Computed values

Compound & Symmetry & System & Theory & ΔE_sub [eV] \\
\hline
WAlO4 & C2/m & As atom occupying an O lattice site (AsO) (site 3 of 3), 1 in every 24 substituted & DFT-r2SCAN & 9.85 \\